Formula	Symmetry	System	experiment	Functional	Remark	Result
Mo2ReS5Te	Cm	-	-	rev-vdW-DF2	-	density of states within about 0.4 eV of the Fermi level 0.343 states/eV per atom
Fe13Ge3	Pm-3m	-	-	PBEsol	-	density of states within about 0.4 eV of the Fermi level 0.974 states/eV per atom; spin polarisation near the Fermi level -1.11 %; largest spin moment on one atom 2.478 μB
rocksalt titanium carbide	Fm-3m	Ti-site Re (Re(Ti)), 1 in 16	-	HSE06	-	density of states within about 0.4 eV of the Fermi level 0.207 states/eV per atom
FePd6Al	P4/mmm	Tl substituting for Al, 1 in 4	-	r2SCAN	-	density of states within about 0.4 eV of the Fermi level 0.687 states/eV per atom; spin polarisation near the Fermi level -18.33 %; net spin moment of the cell 18.43 μB; largest spin moment on one atom 3.592 μB
La2Rh2In3	C2/m	-	-	r2SCAN	-	density of states within about 0.4 eV of the Fermi level 0.606 states/eV per atom
Pd2Si	P31m	In substituting for Pd (11-fold site), 1 in 18	-	HSE06	-	density of states within about 0.4 eV of the Fermi level 0.163 states/eV per atom
Sr2Bi3	C2/m	Bi-site Ge (Ge(Bi)) (9-fold site), 1 in 15	-	HSE06	-	density of states within about 0.4 eV of the Fermi level 0.340 states/eV per atom
NiAs-type aluminum phosphide	-	Al-site Ge (Ge(Al)), 1 in 36	-	LDA	doubtful	density of states within about 0.4 eV of the Fermi level 0.202 states/eV per atom
Ca2Rh3CuSb4	C222	-	-	optB88-vdW	-	density of states within about 0.4 eV of the Fermi level 0.553 states/eV per atom
Sc6As2Te3Se	C2/m	neutral missing Sc atom (v(Sc)) (next to 2 As, 1 Se and 3 Te), 36-atom cell	-	OFR2	-	density of states within about 0.4 eV of the Fermi level 0.466 states/eV per atom
YRhPtSi2	P4/nmm	neutral missing Y atom (v(Y)), 40-atom cell	-	r2SCAN	-	density of states within about 0.4 eV of the Fermi level 0.314 states/eV per atom
β-diniobium carbide	P-31m	-	-	HSE06	-	density of states within about 0.4 eV of the Fermi level 0.334 states/eV per atom
Cr2As	P4/nmm	-	ordered moment 1.34 μB (Cu2Sb type, for Cr, M(II) site)	HSE06	doubtful: the cell isn't fully relaxed	density of states within about 0.4 eV of the Fermi level 0.322 states/eV per atom; spin polarisation near the Fermi level 24.85 %; largest spin moment on one atom 3.761 μB
Ti10Ga6C	P-31m	Ga-site Ge (Ge(Ga)), 1 in 18	-	HSE06	-	density of states within about 0.4 eV of the Fermi level 0.592 states/eV per atom
Cr3Si-type Nb3Pt	-	-	-	LDA	-	density of states within about 0.4 eV of the Fermi level 1.120 states/eV per atom
Ru2RhCo2Al5	Pm	-	-	optB88-vdW	-	density of states within about 0.4 eV of the Fermi level 0.495 states/eV per atom
WMo9Ge4Si2	P1	-	-	optB88-vdW	-	density of states within about 0.4 eV of the Fermi level 0.636 states/eV per atom
ZrTe	P-6m2	W substituting for Zr, 1 in 18	-	rev-vdW-DF2	-	density of states within about 0.4 eV of the Fermi level 0.400 states/eV per atom
Ti4MoC4N	R-3m	Mo-site Ru (Ru(Mo)), 1 in 4	-	r²SCAN+SOC	-	density of states within about 0.4 eV of the Fermi level 0.290 states/eV per atom
Au13In3	P-6m2	Ga substituting for In (site 1 of 2), 1 in 6	-	r2SCAN	doubtful	density of states within about 0.4 eV of the Fermi level 0.279 states/eV per atom
Y2NO	R-3m	-	-	AM05	-	density of states within about 0.4 eV of the Fermi level 0.249 states/eV per atom
Mn3Al4	I4/mmm	-	-	r²SCAN+rVV10	-	density of states within about 0.4 eV of the Fermi level 0.568 states/eV per atom; spin polarisation near the Fermi level -39.80 %; largest spin moment on one atom 3.495 μB
HfZrW2Ag2	Imma	-	-	PBEsol	-	density of states within about 0.4 eV of the Fermi level 0.514 states/eV per atom; shear modulus (Hill average) 67.01 GPa; Young's modulus (Hill average) 178.1 GPa; highest zone-centre vibration of the computed cell 213.6 cm⁻¹; Poisson's ratio (Hill average) 0.329; longitudinal speed of sound in a polycrystal 4.426 km/s
RhCoNiAl3	P3m1	In substituting for Al (next to 6 Al, 3 Co, 2 Ni and 3 Rh), 16.7% In	-	HSE06	-	density of states within about 0.4 eV of the Fermi level 0.208 states/eV per atom; spin polarisation near the Fermi level 22.00 %; largest spin moment on one atom 1.701 μB
La8Ir3RhAu3	R-3m	-	-	PBEsol	-	density of states within about 0.4 eV of the Fermi level 0.568 states/eV per atom
La3ZnO6	Cmc21	Al substituting for Zn, 1 in 4	-	r2SCAN	-	density of states within about 0.4 eV of the Fermi level 0.783 states/eV per atom
Ti2NbMo3N6	R3	-	-	PBEsol	-	density of states within about 0.4 eV of the Fermi level 0.341 states/eV per atom
ScZr2Fe	P4mm	Zr-site Hf (Hf(Zr)) (13-fold site), 1 in 16	-	PBEsol	-	density of states within about 0.4 eV of the Fermi level 1.034 states/eV per atom
chi-WCo3	-	Co-site Sb (Sb(Co)), 1 in 18	-	r²SCAN+rVV10	-	density of states within about 0.4 eV of the Fermi level 0.650 states/eV per atom; spin polarisation near the Fermi level 12.55 %; net spin moment of the cell 9.852 μB; largest spin moment on one atom 1.075 μB
Nb2CN	P-6m2	-	-	r²SCAN+SOC	-	density of states within about 0.4 eV of the Fermi level 0.380 states/eV per atom
YCuSi	P4/nmm	neutral missing Y atom (v(Y)), 24-atom cell	-	PBEsol	-	density of states within about 0.4 eV of the Fermi level 0.453 states/eV per atom
MgCu5	F-43m	neutral Mg antisite on the Cu site (Mg(Cu)) (6-fold site), 48-atom cell	-	LDA	-	density of states within about 0.4 eV of the Fermi level 0.351 states/eV per atom